{"formula": "Cd2(CN2)F2", "sg": "C2/m", "xc": "r2SCAN", "r2SCAN band gap without spin-orbit coupling [eV]": 2.53}